Simulation summary

r2SCAN+rVV10 predicts that monoclinic C<sub>6</sub>H<sub>4</sub>BO<sub>2</sub>Cl (C2/c, monoclinic) has an elastic modulus c<sub>11</sub> of 27.5 GPa, an elastic modulus c<sub>12</sub> of 2.6 GPa, an elastic modulus c<sub>13</sub> of 3.0 GPa, an elastic modulus c<sub>22</sub> of 43.2 GPa, an elastic modulus c<sub>23</sub> of 3.4 GPa and an elastic modulus c<sub>33</sub> of 20.5 GPa. r2SCAN gives tetragonal La<sub>2</sub>Au<sub>4</sub>GaSn<sub>3</sub> (P-4m2, tetragonal) an interband ε<sub>2</sub> at 0.5 eV of 41, an interband ε<sub>2</sub> at 0.75 eV of 32, an interband ε<sub>2</sub> at 1 eV of 22, an interband ε<sub>2</sub> at 1.25 eV of 17, an interband ε<sub>2</sub> at 1.5 eV of 19 and an interband ε<sub>2</sub> at 2 eV of 22. r2SCAN gives orthorhombic LaAsS<sub>3</sub> (Pna2<sub>1</sub>, orthorhombic) an As–S nearest-neighbor distance of 2.27 angstrom and a La–S nearest-neighbor distance of 2.86 angstrom. r2SCAN shifted to the HSE06 gap gives triclinic SrCu(SeO<sub>4</sub>)<sub>2</sub> (P-1, triclinic) a n(0) of 1.76, an electronic contribution to the dielectric constant of 3.11, a n at 589 nm of 1.78, a long-wavelength refractive-index anisotropy of 0.079, a birefringence at 589 nm of 0.086 and an Abbe no. of 53.